| Formula | Symmetry | Method | Calculated E_onset − E_g [eV] | Direct-transition absorption onset at α = 10 × 10⁴ cm⁻¹ [eV] | α at 589 nm (direct transitions only) [per μm] | Maximum theoretical PV efficiency for a 0.5-micrometer-thick absorber (direct absorption only) [%] |
|---|---|---|---|---|---|---|
| Rb2VBrCl6 | C2 | r2SCAN+rVV10 shifted to the HSE06 gap | 0.03 | 2.73 | 0.00 | 8.8 |
| PaFeRbO5 | C2/c, No. 15 | r2SCAN+U shifted to the HSE06 gap | 0.06 | 1.95 | 18 | 27.3 |
| Ag3AsSe3 | R3c, No. 161 | r2SCAN shifted to the HSE06 gap | 0.49 | 2.58 | 2.7 | 16.2 |
| CuLi6Cl8 | I4/mmm, No. 139 | r2SCAN shifted to the HSE06 gap | 0.56 | 3.39 | 0.00 | 5.3 |
| AuCaF6 | P-1, No. 2 | r2SCAN shifted to the HSE06 gap | 0.04 | 2.52 | 0.00 | 7.5 |
| SrSnS2 | Cm | r2SCAN+rVV10 shifted to the HSE06 gap | 0.04 | 1.79 | 19 | 25.8 |
| BaNi(PO4)2 | C2/m | r2SCAN+U shifted to the HSE06 gap | 0.43 | 2.69 | 0.00 | 9.8 |
| Cd4MgSe5 | I-4, No. 82 | r2SCAN+rVV10 shifted to the HSE06 gap | 0.02 | 3.18 | 3.1 | 23.0 |
| Ga2CoGeO6 | C2/c, No. 15 | r2SCAN+U shifted to the HSE06 gap | 1.15 | 5.05 | 0.00 | 1.0 |
| CuLaSrTe3 | Cmcm, No. 63 | r2SCAN+rVV10 shifted to the HSE06 gap | 0.59 | 2.87 | 3.0 | 15.9 |
| CuCs3TeS9 | Cmce, No. 64 | r2SCAN+rVV10 shifted to the HSE06 gap | 0.12 | 3.05 | 0.00 | 12.3 |
| AmBe2K2F8 | R-3m, No. 166 | r2SCAN shifted to the HSE06 gap | 1.44 | 4.65 | 0.00 | 4.9 |